PBEsol on r²SCAN+rVV10 geometries gives perovskite SrZrO3 with 1 Nb for Zr and 1 N for O in 8 formula units (lowest arrangement found, stress-free, space group P1, pseudocubic axes a ≤ b ≤ c) (remark: not checked against measurements) an average niobium Born charge along a of 6.42 e, an average Born dynamical charge of Nb along b of 6.43 e, an avg. Nb Born effective charge (BEC, cc component) of 6.57 e, an average oxygen Born charge along a of -2.89 e, an average Born dynamical charge of O along b of -2.90 e and an avg. O Born effective charge (BEC, cc component) of -2.76 e.